Simulation summary

Calculations on Al6P5As (space group Pmm2) with PET-OMAD-S (machine-learned potential) yield a bulk modulus of 80 GPa.
With HISS, we obtain for La2AsSe (space group P4/mmm) a bulk modulus of 76 GPa.
With GGA-PBEsol, we obtain for Al2RuHf (space group F-43m) a bulk modulus of 163 GPa.
Calculations on SrSbPO6 (space group P312) with SevenNet-0 (machine-learned potential) yield a bulk modulus of 106 GPa.
With GGA-PBEsol, we obtain for ordered AlP0.2Sb0.8 (space group Imm2) a bulk modulus of 58 GPa.
With GGA-PBEsol, we obtain for Nb6IrPd (space group I4/mmm) a bulk modulus of 211 GPa.
With GGA-PBEsol, we obtain for PdRu5Si4 (space group P4/mmm) a bulk modulus of 265 GPa.
With GGA-PBEsol, we obtain for CaCuAl (space group P-62m) a bulk modulus of 62 GPa.